TaCl5 adsorbed on the CH3-precovered Si-terminated TaSi2(10-12) surface (6.5 CH3/nm²) (slab cell with a surface area of 1.53 nm²) was studied in RPBE//rev-vdW-DF2 (remark: the same calculation in rev-vdW-DF2 missed its lab check on clean surfaces; the surface itself rearranges), where its energy of adsorption (negative = exothermic) equals 0.32 eV.
Within rev-vdW-DF2//r2SCAN+rVV10, WCl5 adsorbed on bare hexagonal La2O3(0001) (coverage 0.83 per nm², intact) (remark: not checked against measurements) is found to have an adsorption energy, defined as E(adsorbate/surface) − E(surface) − E(free adsorbate) of -3.20 eV.
Within HSE06-D3//r2SCAN+rVV10, ClF3 on hydroxylated wurtzite ZnO(0001) (5.6 bridging OH/nm²) (associative (non-dissociative) adsorption at 0.92 nm⁻²) (remark: not checked against measurements; partly dissociated, with a bond stretched by over 18%; the slab has an unscreened polarization field; at best metastable, as a reacted form is lower in r2SCAN+rVV10; a bond of the surface opens) is found to have an adsorption energy, defined as E(adsorbate/surface) − E(surface) − E(free adsorbate) of -1.80 eV.
acetic acid adsorbed on Ge(110), with one H on each top Ge atom (associative (non-dissociative) adsorption at 0.74 nm⁻²) was studied in ωB97M-V//r2SCAN+rVV10 (remark: not checked against measurements), where its adsorption energy, defined as E(adsorbate/surface) − E(surface) − E(free adsorbate) equals -0.29 eV.
the TaCl5 adsorption complex on an isolated two-dimensional WS2 single layer (associative (non-dissociative) adsorption at 0.72 nm⁻²) was studied in RPBE-D3//r2SCAN+rVV10 (remark: not checked against measurements), where its adsorption energy, defined as E(adsorbate/surface) − E(surface) − E(free adsorbate) equals -0.54 eV.
Within RPBE//rev-vdW-DF2, CH2CF2 on Ir(100) (remark: the same calculation in rev-vdW-DF2 missed its lab check) is found to have an energy of adsorption (negative = exothermic) of -0.80 eV and a reaction energy to form it from the gases CH4, HF and H2 of 3.23 eV.
Zn(C2H5)2 on Zn-precovered Ru(0001) (15.7 Zn/nm²) (slab cell with a surface area of 1.02 nm²) was studied in rev-vdW-DF2 (remark: this method missed its lab check on clean surfaces), where its energy of adsorption (negative = exothermic) equals -0.49 eV.
adsorbed Si3H8 on Si-terminated NbSi2(10-12) carrying 9.1 pre-adsorbed Cl per nm² (slab cell with a surface area of 1.53 nm²) was studied in optB88-vdW//rev-vdW-DF2 (remark: the same calculation in rev-vdW-DF2 missed its lab check on clean surfaces; the surface itself rearranges; an adsorbed state may be short-lived; it may split as it lands; the layer has a lower arrangement that the search missed; the search may have missed a lower arrangement of the layer; may include a further rebuilding of the surface), where its energy of adsorption (negative = exothermic) equals -0.68 eV.
Within HSE06-D3//r2SCAN+rVV10, SiMe3Cl adsorbed on fluorinated bixbyite In2O3(111), with 10.1 F per nm² (associative (non-dissociative) adsorption at 0.56 nm⁻²) (remark: not checked against measurements; one of several forms of this termination; at best metastable, as a reacted form is lower in r2SCAN+rVV10) is found to have an adsorption energy, defined as E(adsorbate/surface) − E(surface) − E(free adsorbate) of -0.93 eV.
acetic acid adsorbed on GaAs(110), with one OH on each top Ga and one H on each top As (associative (non-dissociative) adsorption at 0.74 nm⁻²) was studied in ωB97M-V//r2SCAN+rVV10 (remark: not checked against measurements; the surface is metastable, as it has a lower form), where its adsorption energy, defined as E(adsorbate/surface) − E(surface) − E(free adsorbate) equals -0.90 eV.
Within RPBE//rev-vdW-DF2, CH2CHCHCH2 on Hf/N-terminated HfN(100) (remark: the same calculation in rev-vdW-DF2 missed its lab check) is found to have an energy of adsorption (negative = exothermic) of -1.45 eV and an E_f (vs. CH4(g), H2(g)) of 3.62 eV.
HfI4 on clean monoclinic HfO2(-111) (associative (non-dissociative) adsorption at 0.76 nm⁻²) was studied in r2SCAN+rVV10 (remark: not checked against measurements), where its adsorption energy, defined as E(adsorbate/surface) − E(surface) − E(free adsorbate) equals -3.89 eV.
Within ωB97M-V//r2SCAN+rVV10, dicobalt hexacarbonyl tert-butylacetylene adsorbed on bare Si0.5Ge0.5(100), with buckled dimers (p(2×2)) (coverage 0.41 per nm², intact) (remark: the same calculation in r2SCAN+rVV10 missed its lab check; partly dissociated, with a bond stretched by over 18%; one random arrangement of the alloy) is found to have an adsorption energy, defined as E(adsorbate/surface) − E(surface) − E(free adsorbate) of -2.88 eV.
Within rev-vdW-DF2, HCl adsorbed on Si-terminated NiSi2(111) precovered with 7.8 H per nm² (1.15 nm² cell) (remark: this method missed its lab check on clean surfaces) is found to have an energy of adsorption (negative = exothermic) of -0.15 eV and a ΔE_ads relative to the clean surface (positive = weaker adsorption) of 0.04 eV.
Within r2SCAN+rVV10, WF6 adsorbed on hydroxylated monoclinic ZrO2(001), with 7.5 bridging OH per nm² (coverage 0.93 per nm², intact) (remark: not checked against measurements; at best metastable, as a reacted form is lower in r2SCAN+rVV10) is found to have an adsorption energy, defined as E(adsorbate/surface) − E(surface) − E(free adsorbate) of -1.58 eV.
Within HSE06-D3//r2SCAN+rVV10, pyridine adsorbed on amorphous Ta2O5 with 4.7 OH per nm² (associative (non-dissociative) adsorption at 0.79 nm⁻²) (remark: not checked against measurements; distant slab atoms move, so it may depend on the cell's size; one small patch, and a learned potential made the glass; the surface is metastable, as it has a lower form) is found to have an adsorption energy, defined as E(adsorbate/surface) − E(surface) − E(free adsorbate) of -1.57 eV.
WF6 adsorbed on the unterminated zinc blende ZnS(110) surface (associative (non-dissociative) adsorption at 0.82 nm⁻²) was studied in r2SCAN+rVV10 in VASP (remark: this method missed its lab check), where its adsorption energy, defined as E(adsorbate/surface) − E(surface) − E(free adsorbate) equals -0.46 eV.
Within r2SCAN+rVV10, PhNH2 on bare GaSb(110) (associative (non-dissociative) adsorption at 0.63 nm⁻²) (remark: this method missed its lab check) is found to have an adsorption energy, defined as E(adsorbate/surface) − E(surface) − E(free adsorbate) of -1.22 eV.
Within ωB97M-V//r2SCAN+rVV10, acetic acid adsorbed on α-cristobalite SiO2(101) with 4.9 Cl per nm² (associative (non-dissociative) adsorption at 0.61 nm⁻²) (remark: not checked against measurements) is found to have an adsorption energy, defined as E(adsorbate/surface) − E(surface) − E(free adsorbate) of -0.48 eV.
NO adsorbed on Mo(110) precovered with 2.3 (Cp) per nm² (1.75 nm² cell) was studied in RPBE//rev-vdW-DF2 (remark: the same calculation in rev-vdW-DF2 missed its lab check on clean surfaces), where its energy of adsorption (negative = exothermic) equals -2.88 eV.
CF2C(OH)CHC(CF3)OH adsorbed on Al/Cu-terminated η2-CuAl(001) (axes b < c < a) was studied in r2SCAN+rVV10//rev-vdW-DF2 (remark: the same calculation in rev-vdW-DF2 missed its lab check), where its energy of adsorption (negative = exothermic) equals -2.53 eV and its ΔE_form (ref. H2O(g), CH4(g), HF(g), H2(g)) equals 8.47 eV.
AsH3 adsorbed on bare In0.5Ga0.5As(110) (coverage 0.69 per nm², intact) was studied in HSE06-D3//r2SCAN+rVV10 (remark: the same calculation in r2SCAN+rVV10 missed its lab check; the alloy is an ordered stand-in), where its adsorption energy, defined as E(adsorbate/surface) − E(surface) − E(free adsorbate) equals -0.82 eV.
Within HSE06-D3//r2SCAN+rVV10, H2/r-TiO2(110) (clean) (associative (non-dissociative) adsorption at 0.87 nm⁻²) (remark: depends on the slab's thickness) is found to have an adsorption energy, defined as E(adsorbate/surface) − E(surface) − E(free adsorbate) of -0.21 eV.
Within rev-vdW-DF2//r2SCAN+rVV10, Si(OEt)4 adsorbed on hydroxylated β-Ga2O3(010), with 5.8 terminal OH and 5.8 bridging OH per nm² (associative (non-dissociative) adsorption at 0.73 nm⁻²) (remark: not checked against measurements) is found to have an adsorption energy, defined as E(adsorbate/surface) − E(surface) − E(free adsorbate) of -0.91 eV.